Computed values

- pristine (100) facet of Cu, ordered monolayer of the alcohol C12H26O (R-OH → RO* + ½ H2, R = dodecyl), 4.51 molecules per square nanometre, with 2 in the computational cell: optB88-vdW on rev-vdW-DF2 geometries (remark: not checked against measurements; noisy by about 0.05 eV) Φ_bare 4.85 eV
- pristine (111) facet of Ag, ordered monolayer of the thiol C6HF5S (R-SH → RS* + ½ H2, R = pentafluorophenyl), 2.78 molecules per square nanometre, with 1 in the computational cell: BEEF-vdW on rev-vdW-DF2 geometries (remark: not checked against measurements) Φ_bare 4.65 eV
- bare RuO2(110), ordered monolayer of the phosphonic acid C6H7O3P (R-PO(OH)2 → RPO3H* + H*, R = phenyl, H* on a surface anion), 5.1 molecules per nm², 2 per cell: BEEF-vdW on rev-vdW-DF2 geometries (remark: not checked against measurements; r2SCAN+rVV10's magnetism here may be an artefact) Φ_bare 5.78 eV
- bare Al(111), ordered monolayer of the phosphonic acid C12H11O3P (R-PO(OH)2 → RPO3H* + ½ H2, R = biphenyl-4-yl), 3.63 molecules per nm², 1 per cell: optB88-vdW on rev-vdW-DF2 geometries (remark: not checked against measurements; noisy by about 0.05 eV) Φ_bare 4.23 eV
- bare RuAl(110), ordered monolayer of the carboxylic acid C13H10O2 (R-COOH → RCOO* + ½ H2, R = biphenyl-4-yl), 3.99 molecules per nm², 2 per cell: optB88-vdW on rev-vdW-DF2 geometries (remark: not checked against measurements; r2SCAN+rVV10's magnetism here may be an artefact; noisy by about 0.05 eV) Φ_bare 4.91 eV
- pristine (111) facet of Ir, ordered monolayer of the thiol C11H24OS (R-SH → RS* + ½ H2, R = 11-hydroxyundecyl), 4.49 molecules per square nanometre, with 2 in the computational cell: optB88-vdW on rev-vdW-DF2 geometries (remark: not checked against measurements; noisy by about 0.05 eV) Φ_bare 5.77 eV
- bare Ti(0001), ordered monolayer of the carboxylic acid C9H18O2 (R-COOH → RCOO* + ½ H2, R = octyl), 4.49 molecules per nm², 1 per cell: rev-vdW-DF2 (remark: not checked against measurements; r2SCAN+rVV10's magnetism here may be an artefact) Φ_bare 4.58 eV
- uncoated beta-Mo2N(001), ordered monolayer of the thiol C6H6S (R-SH → RS* + ½ H2, R = phenyl), 3.69 molecules per square nanometre, with 2 in the computational cell: BEEF-vdW on rev-vdW-DF2 geometries (remark: not checked against measurements; r2SCAN+rVV10's magnetism here may be an artefact) Φ_bare 4.06 eV
- pristine (111) facet of Ni, ordered monolayer of the phosphonic acid C12H11O3P (R-PO(OH)2 → RPO3H* + ½ H2, R = biphenyl-4-yl), 3.21 molecules per square nanometre, with 1 in the computational cell: optB88-vdW on rev-vdW-DF2 geometries (remark: not checked against measurements; noisy by about 0.05 eV) Φ_bare 5.39 eV
- pristine (0001) facet of Co, ordered monolayer of the carboxylic acid C19H38O2 (R-COOH → RCOO* + ½ H2, R = octadecyl), 5.44 molecules per square nanometre, with 2 in the computational cell: optB88-vdW on rev-vdW-DF2 geometries (remark: not checked against measurements; noisy by about 0.05 eV) Φ_bare 5.24 eV
- pristine (110) facet of Mo, ordered monolayer of the sulfonic acid C10H5F17O3S (R-SO3H → RSO3* + ½ H2, R = 1H,1H,2H,2H-perfluorodecyl), 2.38 molecules per square nanometre, with 1 in the computational cell: optB88-vdW on rev-vdW-DF2 geometries (remark: not checked against measurements; noisy by about 0.05 eV) Φ_bare 4.85 eV
- pristine (111) facet of Pt, ordered monolayer of the alkyne C10H18 (R-C≡CH → RCC* + ½ H2, R = octyl), 3.75 molecules per square nanometre, with 1 in the computational cell: optB88-vdW on rev-vdW-DF2 geometries (remark: not checked against measurements; noisy by about 0.05 eV) Φ_bare 6.00 eV
- pristine (0001) facet of Re, ordered monolayer of the thiol C10H5F17S (R-SH → RS* + ½ H2, R = 1H,1H,2H,2H-perfluorodecyl), 3.05 molecules per square nanometre, with 1 in the computational cell: optB88-vdW on rev-vdW-DF2 geometries (remark: not checked against measurements; noisy by about 0.05 eV) Φ_bare 5.25 eV
- bare CoSi2(111), ending in a Si-Co-Si trilayer, ordered monolayer of the phosphonic acid C18H39O3P (R-PO(OH)2 → RPO3H* + ½ H2, R = octadecyl), 4.1 molecules per square nanometre, with 2 in the computational cell: r²SCAN+rVV10 on rev-vdW-DF2 geometries (remark: not checked against measurements) Φ_bare 5.34 eV
- pristine (110) face of NiAl, ordered monolayer of the carboxylic acid C12H24O3 (R-COOH → RCOO* + ½ H2, R = 11-hydroxyundecyl), 4.33 molecules per square nanometre, with 1 in the computational cell: optB88-vdW on rev-vdW-DF2 geometries (remark: not checked against measurements; noisy by about 0.05 eV) Φ_bare 4.92 eV
- pristine (111) facet of Au, ordered monolayer of the thiol C11H24OS (R-SH → RS* + ½ H2, R = 11-hydroxyundecyl), 4.58 molecules per square nanometre, with 1 in the computational cell: BEEF-vdW on rev-vdW-DF2 geometries (remark: not checked against measurements; without the herringbone reconstruction) Φ_bare 5.34 eV